compound, symmetry, system, theory, remark, ¹⁴N isotropic hyperfine coupling constant [MHz], axial part b of the ¹⁴N hyperfine interaction (A∥ = a_iso + 2b) [MHz], e²Qq/h (¹⁴N) [MHz], local spin population from Voronoi analysis [electrons]
β-Si3N4, P63/m, "N on Si's site, charge -2, spin 1/2, about C1 symmetry, nucleus: N with 1 N at 1.42 Å and 2 Si at 1.75 to 1.78 Å, 1.42 Å from the atom with the most spin", PBEsol on HSE06 geometries, -, -0.96, 7.67, 3.84, 0.153
alpha-gallium nitride, -, "Si_Ga–V_Ga center, charge +1, spin 3/2, about C1 symmetry, nucleus: N with 3 Ga at 1.93 to 1.94 Å, with the most spin", DD-PBE0 on HSE06 geometries, a state with opposed spins is lower; the ground state is unsure, 10.5, 12.8, 4.29, 0.853